Calculated properties

Calculations on the etch step *AlF2 + HF(g) → *AlF2-F + H (on 1 O), where F is shared with Al (HF splitting its H-F bond; once the site has reacted with 2 HF) on bare (0001) surface of α-Al2O3 (in-plane supercell area: 1.37 nm2) with r²SCAN+rVV10 (remark: not checked against measurements) yield an energy change from the separated reactants to the product of -3.48 eV.
With r²SCAN with a full core hole, we obtain for an O atom (neighbours Zn at 2.00 Å (which has 4 O), In at 2.05 Å (5 O), In at 2.13 Å (6 O), Zn at 2.18 Å (5 O)) in amorphous oxide with a metal composition of In:Ga:Zn = 2:1:3 (quenched, defect-free, sample ID 6, 1 eV broadening applied, energy calibrant: measured ZnO peak) (remark: such values missed their lab check; a learned potential made the glass) an O K-edge absorption threshold (taken at a cross-section of 0.25 Mb) of 531.99 eV, an O K-edge XAS centroid (528–548 eV) of 538.24 eV, an O K-edge XANES peak energy (peak 1 of 2) of 534.2 eV and an energy position of oxygen K-edge XANES peak 2 of 2 of 538.3 eV.
With ωB97M-V//r²SCAN+rVV10, we obtain for the ligand transfer F* + SiFCl3 → Cl* + SiF2Cl2, which hands Cl to a top La atom (originally bonded to 9 F) on LaF3(0001) slab (in-plane supercell area: 1.33 nm2) (remark: not checked against measurements; other bonds change too) a binding energy of the reactant on the surface before reaction (negative if bound) of -0.81 eV, an energy of reaction between the separated reactants and the separated products of -0.75 eV, a ΔE from separated reactants to adsorbed products, prior to desorption of -1.22 eV and a product desorption energy of 0.47 eV.
With DD-PBE0 on HSE06 geometries, we obtain for the Ti_Ga defect in GaP (charge 0, spin 1/2, about D2 symmetry, nucleus: P with 4 Ga at 2.35 to 2.36 Å, 5.97 Å from the atom with the most spin, mean of 4 alike) (remark: the isotropic part lacks core polarization) an A_iso(³¹P) of 4.48 MHz and a b(³¹P) (A∥ = a + 2b) of 0.54 MHz.
Calculations on vacancy-trapped carbon in hexagonal Re in #194 with r²SCAN (remark: not checked against measurements) yield a log10 of the vacancy concentration per host atom required to trap 50% of the C at 100 °C of -8.4, a log10 of the vacancy concentration per host atom required to trap 50% of the C at 400 °C of -5.1 and a log10 of the vacancy concentration per host atom required to trap 50% of the C at 800 °C of -3.6.
Calculations on the (30-31)/[1-210] symmetric tilt GB in hcp Ru (loading along the GB normal at 0 K, no Poisson relaxation, 60-site bicrystal cell, narrowest dimension 2.7 Å, GB separation 12 Å, cutoff 450 eV, strain from clean bicrystal length L0, σ > 0 in tension) with RPBE (remark: a lower structure of the boundary may exist; the cell's two boundaries interact) yield a σn at ε = 0% of 0.0 GPa, a σn at ε = 3% of 11.3 GPa, a σn at ε = 6% of 18.4 GPa, a σn at ε = 9% of 21.7 GPa, a σn at ε = 12% of 24.8 GPa and a σn at ε = 13.5% of 26.2 GPa.
With LAK on r²SCAN geometries, we obtain for an O atom (bonded to 1 In and 2 Ga; 3.73 Å from the defect) at an O vacancy with one H 2.2 Å away (charge -1; as H on metal; the missing O was bonded to 2 In and 2 Ga; the metals nearest to the vacant site are In at 1.5 Å, Zn at 1.7 Å, In at 2.3 Å, Ga at 2.8 Å and Ga at 3.7 Å) in amorphous oxide with a metal composition of In:Ga:Zn = 4:2:3 (remark: such values missed their lab check; a learned potential made the glass; metals trap two of the electrons, and in HSE06 such forms are almost never as stable as charge +1; the sign means little, as η is near 1) a ¹⁷O quadrupolar coupling constant C_Q of 2.97 MHz.
With PBEsol on rescaled r²SCAN geometries, we obtain for the Zn-Cl complex formed by replacing two Cu atoms with one Zn and one Cl in cubic Cu in #225 (4.39 Å pair in a 108-site cell, parent sites 4.37 Å apart, 2 host atoms common to both first shells) (remark: the same calculation in r2SCAN missed its lab check on indium's pairs in Cu and Ag) an Eb (positive if bound) of -0.006 eV.
With HISS, we obtain for an O vacancy with added NH near the a-HfO2/a-In2O3 interface (depth in a-HfO2 = 1.0 Å, relative to interface 1) (remark: one site in one model; a lower structure may be missing; the passivant doesn't stay bonded at the defect; the defect moves or rebonds away from this site; a nearby site is lower; a lower state of another sort isn't counted; includes a wider rearrangement of the stack; its depth differs with its charge; not checked against measurements) a binding energy relative to an isolated NH radical (positive if bound) with the Fermi level at the valence band maximum of amorphous In2O3 of 10.64 eV and an Eb(NH) (free-radical reference, EF at mid-gap of a-In2O3, positive if bound) of 4.72 eV.
Calculations on H3PO4-mediated Zr–O bond scission in the ZrO2 model cluster Zr(OH)2F-OZr(OH)3 in water (pathway with the entering group first bound to the metal, at 1 M etchant with 3 more explicit waters) with PBE0-D3(BJ)/SMD//B3LYP-D4 (remark: this method missed its lab check; the change with temperature is unreliable; the metal has fewer neighbors than in many solids, so may react far more easily than its film; the metal may hold too few waters; ωB97M-V's barriers on metals are below measured ones; forms with a further bridge, which can be much lower, were left out) yield a common logarithm of the transition-state theory (TST) rate per bond per second in 1 molar etchant at 80 °C of 6.2 and a common logarithm of the transition-state theory (TST) rate per bond per second in 1 molar etchant at 160 °C of 7.4.
Calculations on a C atom (in C2H7InNO; bonded to 3 H and N; one of 2 alike) of the adsorbed product of the step O-In(NMe2)2* + H2O → O-In(NMe2)(OH)* + HNMe2 (earlier: In(NMe2)3 monomer binds at O-H and loses NMe2 as HNMe2) on hydroxylated wurtzite ZnO(0001) (5.6 bridging OH/nm²) (surface coverage 0.92 nm⁻²) with r²SCAN+rVV10 (remark: the slab has an unscreened polarization field; the product may have lower forms) yield a d_min(C–H) of 1.09 Å, a distance from C to its farthest bonded H neighbor of 1.10 Å, a d_C-N of 1.47 Å and a height along the surface normal, measured from the adsorbate-free slab's topmost heavy atom of 1.4 Å.
With r²SCAN molecular dynamics, we obtain for one impact of a neutral 50 eV Ar atom on hydroxylated monoclinic HfO2(-111), with 2.3 terminal OH, 2.3 bridging OH and 2.3 H2O per nm² (normal incidence, impact parameters 1.16 Å to H (0.2 Å above the surface) and 1.18 Å to O (0.3 Å below), slab at 0 K, depth measured from the topmost host atom, positive inward) (remark: the total energy wasn't well conserved; one trajectory, not a mean) a projectile kinetic energy Ek at time 28 fs of 30.65 eV, a projectile kinetic energy Ek at time 34.3 fs of 22.35 eV, a projectile kinetic energy Ek at time 43.5 fs of 4.71 eV, a projectile kinetic energy Ek at time 68.4 fs of 6.10 eV, a projectile kinetic energy Ek at time 108.6 fs of 8.69 eV and a projectile kinetic energy Ek at time 137.6 fs of 8.60 eV.
With RPBE//rev-vdW-DF2, we obtain for BHI2/Mo(111) (remark: the same calculation in rev-vdW-DF2 missed its lab check; some starts fell apart, so it may be short-lived) an adsorbate binding energy (negative = attractive) of -0.27 eV and an energy of formation from HI(g), BH3(g) and H2(g) of -1.42 eV.
With PBEsol, we obtain for the band of the bend of OH bonded to Ga (one mode per cell) at the reacting site after the step O-SnMe3* + H2O → O-SnMe2(OH)* + CH4 (earlier: SnMe4 binds at O-H and loses Me as CH4) on a-InGaZnO4 surface at a coverage of 6.9 OH/nm² (slab model with a cell area of 1.2 nm²) (remark: not checked against measurements; one small patch, and a learned potential made the glass; another conformer than in r2SCAN+rVV10; the product may have lower forms; rough, from few k-points) an IIR per cell (in-plane, x + y) of 130 km/mol.
Calculations on a freestanding 0.62-nm-thick (110)-oriented thin film of cubic OsSi in #221 (at 300 K, for charge transport in the [1-10] direction in a slab of 3 atomic planes) with PBEsol + non-self-consistent spin-orbit coupling on rescaled r²SCAN geometries (remark: not checked against measurements) yield a width-normalised ballistic conductance for a chemical potential shift of -0.2 eV of 5.76 G₀/nm, a width-normalised ballistic conductance for a chemical potential shift of -0.1 eV of 5.49 G₀/nm, a width-normalised ballistic conductance for a chemical potential shift of +0.1 eV of 5.24 G₀/nm and a width-normalised ballistic conductance for a chemical potential shift of +0.2 eV of 5.11 G₀/nm.
Calculations on a C atom (in C5H7CuO2; bonded to O and 2 C; one of 2 alike) of the adsorbed product of the step Cu(acac)2 → Cu(acac)* + acac* on bare Rh(111) (coverage 1.01 per nm²) with RPBE ΔSCF on r²SCAN+rVV10 geometries (remark: its lab check passed, but had no case like this; the product may have lower forms) yield a C 1s BE (vs. EF, one-point calibration to experiment) of 285.79 eV.
Calculations on the reaction Cu(cyclo[CH2CH2CHCHCH2CHCHCH])* → Cu* + cyclo[CH2CH2CHCHCH2CHCHCH]* on Al/Cu-terminated θ-CuAl2(101) with harmonic transition-state theory on optB88-vdW//rev-vdW-DF2 (remark: the same calculation in rev-vdW-DF2 missed its lab check on barriers; the saddle has no imaginary mode on a rigid slab; the surface itself rearranges) yield a base-10 logarithm of the forward reaction rate constant in s⁻¹ at 200 °C of 6.9, a base-10 logarithm of the forward reaction rate constant in s⁻¹ at 300 °C of 7.8, a base-10 logarithm of the forward reaction rate constant in s⁻¹ at 400 °C of 8.4 and a log₁₀(k_−1/s⁻¹), reverse step, per site with θ = 1 for each reacting adsorbate, T = 300 °C of 8.1.
With r²SCAN-D4/SMD//B3LYP-D4, we obtain for aqueous-phase scission of the Si-N linkage of the cluster Si(NHSiH3)2(NH2)-NH2 (model for Si3N4) by HO2⁻, keeping the anion's O-O bond unbroken (associative pathway, 3 additional explicit waters, etchant concentration 1 mol/L) (remark: this method missed its lab check; in ωB97M-V/SMD it lies below a neighboring minimum, so is no barrier from that side) a ΔG‡ for Si-N bond cleavage via TS3 measured from the separated reactants at 25 °C of 11.8 kJ/mol.
Calculations on the gas-phase oxidative addition RhCl3 + H2S → RhH(SH)Cl3 with PBE0-D3(BJ)//ωB97X-D3(BJ) (remark: the same calculation in ωB97M-V missed its lab check on activation energies; a ground state's spin is unsure) yield a 298 K activation enthalpy for the singlet channel measured from the separated-reactant asymptote of 23.6 kJ/mol.
With HSE06, we obtain for the (Cl_O + Be_Ga) complex in monoclinic Ga2O3 (charge +1, spin 1/2, on the Ga site with 4 O at a mean 1.84 Å and the O site with 3 Ga at a mean 1.91 Å, about C1 symmetry, nucleus: Cl with 1 Be at 2.15 Å and 2 Ga at 2.36 to 2.40 Å, part of the defect, 2.89 Å from the atom with the most spin) (remark: the isotropic part lacks core polarization; in a test radical the isotropic part was over 25% off the all-electron value) a ³⁵Cl isotropic hyperfine coupling constant of 3.36 MHz and an A_aniso(³⁵Cl) (A∥ = A_iso + 2A_aniso) of 4.83 MHz.
With RPBE//r²SCAN+rVV10, we obtain for the removal of one surface atom as CH4(g) on diamond(111), with one H on each top C atom, after adsorbing 13.7 H per nm² (0.88 nm² cell) (remark: not checked against measurements; a rebuilt layer, which a real surface needn't reach; an upper bound) a lowest removal energy found among the sites, with any ligands supplied by the surface of 3.03 eV.
With optB86b-vdW on r²SCAN geometries, we obtain for Be migration by the interstitial mechanism in ZrN in Fm-3m (remark: not checked against measurements) a migration energy for three-dimensional diffusion of 1.30 eV and a highest saddle-point energy along the Be diffusion path relative to bulk Be of 5.75 eV.
Calculations on the removal of one surface atom as GeCl(g) on (2×1)-reconstructed Ge(100) with OH/H-capped dimers (one of each per dimer, every OH on the same side of the row) after OH→Cl exchange of 2.3 per nm² (in-plane supercell area: 1.28 nm2) with r²SCAN+rVV10 (remark: not checked against measurements; an upper bound) yield a lowest removal energy found among the sites, with any ligands supplied by the surface of 4.87 eV.
With PBEsol at r²SCAN's lattice, we obtain for interstitial H in cubic BAs in F-43m (charge -1, C3v symmetry) a d(H–B) at the defect (64-atom host supercell, 1 k-point) of 1.238 Å.